Simulation summary

crystal & system & functional & remark & result \\
\hline
amorphous ternary oxide containing gallium and zinc in a mole ratio of 5 to 1 & Ga atom (with a share of the trapped electrons; neighbours O at 1.85, 1.89 and 1.92 Å; nearest metal Ga at 2.49 Å; 1.52 Å from the defect) at an O vacancy (charge 0; the missing O was bonded to 3 Ga; nearest metals Ga at 1.5 Å, Ga at 1.5 Å, Ga at 2.0 Å, Ga at 3.2 Å and Zn at 3.3 Å) & HSE06 on r2SCAN geometries & such values missed their lab check; a learned potential made the glass; the sign means little, as η is near 1 & ⁷¹Ga quadrupole coupling C_Q (eQV_zz/h) -17.8 MHz; quadrupole asymmetry parameter η 0.98 \\
amorphous In-Ga oxide (In:Ga = 1:5) & Ga atom (bonded to 5 O at 1.82 to 2.01 Å), defect-free, quenched sample 5 & DFT-r2SCAN & such values missed their lab check; a learned potential made the glass & ⁷¹Ga quadrupole coupling C_Q (eQV_zz/h) 20.5 MHz; quadrupole asymmetry parameter η 0.81 \\
amorphous ternary oxide containing indium and gallium in a mole ratio of 1 to 2 & Ga atom (neighbours O at 1.79, 1.85, 1.86 and 1.99 Å; nearest metal Ga at 2.84 Å; 2.8 Å from the defect) at an O vacancy (charge +2; the missing O was bonded to 3 Ga; nearest metals Ga at 1.8 Å, Ga at 2.1 Å, Ga at 2.8 Å, In at 3.1 Å and Ga at 3.5 Å) & LAK on r2SCAN geometries & such values missed their lab check; a learned potential made the glass & ⁷¹Ga quadrupole coupling C_Q (eQV_zz/h) 29.7 MHz; quadrupole asymmetry parameter η 0.37 \\
amorphous multicomponent oxide with In, Ga and Zn cations in a mole ratio of 1:4:1 & Ga atom (bonded to 5 O; 2.70 Å from the defect) at an O vacancy holding two H (charge +2; as one H on metal and a hydroxyl; the missing O was bonded to 3 Ga; nearest metals Ga at 1.5 Å, Zn at 2.9 Å, Ga at 3.0 Å, Ga at 3.0 Å and Ga at 3.0 Å) & DFT-r2SCAN & such values missed their lab check; a learned potential made the glass; includes a lasting rearrangement of the glass & ⁷¹Ga quadrupole coupling C_Q (eQV_zz/h) -9.1 MHz; quadrupole asymmetry parameter η 0.38 \\
amorphous ternary oxide containing gallium and zinc in a mole ratio of 2 to 1 & Ga atom (bonded to 4 O; 2.40 Å from the defect) at an O vacancy holding one H (charge +1; as H on metal; the missing O was bonded to 2 Ga and 2 Zn; nearest metals Zn at 1.9 Å, Ga at 1.9 Å, Zn at 2.4 Å, Ga at 2.4 Å and Zn at 3.4 Å) & HSE06 on r2SCAN geometries & such values missed their lab check; a learned potential made the glass & ⁷¹Ga quadrupole coupling C_Q (eQV_zz/h) 23.6 MHz \\
amorphous In-Ga-Zn oxide (In:Ga:Zn = 3:2:1) & Ga atom (neighbours O at 1.83, 1.88 and 1.89 Å; H at 1.64 Å; nearest metal In at 3.08 Å; 1.64 Å from the defect) at an O vacancy holding two H (charge +2; as one H on metal and a hydroxyl; the missing O was bonded to 2 In and 2 Ga; nearest metals Ga at 1.7 Å, In at 2.3 Å, In at 2.4 Å, Ga at 2.6 Å and In at 3.5 Å) & HSE06 on r2SCAN geometries & such values missed their lab check; a learned potential made the glass & ⁷¹Ga quadrupole coupling C_Q (eQV_zz/h) -19.0 MHz; quadrupole asymmetry parameter η 0.58 \\
amorphous Ga-Zn oxide (Ga:Zn = 1:1) & Ga atom (with a share of the trapped electrons; neighbours O at 1.84, 1.91 and 2.04 Å; nearest metal Zn at 2.41 Å; 4.08 Å from the defect) at interstitial H (charge -1; as a hydroxyl; nearest metals Zn at 2.2 Å, Ga at 2.5 Å, Zn at 2.5 Å, Zn at 2.7 Å and Ga at 3.0 Å) & HSE06 on r2SCAN geometries & such values missed their lab check; a learned potential made the glass; metals trap two of the electrons & ⁷¹Ga quadrupole coupling C_Q (eQV_zz/h) -27.7 MHz; quadrupole asymmetry parameter η 0.86 \\
amorphous InGaZnO4 (cooled at 3 K/ps) & Ga atom (bonded to 5 O; 3.75 Å from the defect) at an O vacancy with one H 2.2 Å away (charge -1; as H on metal; the missing O was bonded to 2 Ga and 1 Zn; the metals nearest to the vacant site are Ga at 1.6 Å, Ga at 1.6 Å, Zn at 2.1 Å, Ga at 3.2 Å and Zn at 3.4 Å) & LAK on r2SCAN geometries & such values missed their lab check; a learned potential made the glass; metals trap two of the electrons, and in HSE06 such forms are almost never as stable as charge +1; the sign means little, as η is near 1 & ⁷¹Ga quadrupole coupling C_Q (eQV_zz/h) 10.8 MHz \\